[HSE06] (1 0 0)-oriented GaInNa2Se4 surface (space group I-4, no. 82), 6.7 Å film: calculated band-gap energy = 2.1 eV